Calculated properties

Task: estimate the r2SCAN result for Bi2CuScS5 (bismuth copper scandium sulfide) (space group Cmc2_1).
Answer: ε_∞ 9.38, ionic dielectric constant 14.0, RI 3.06, double refraction 0.256, reflectivity below the band gap 0.258 and electronic polarisability 36.3 Å³ per formula unit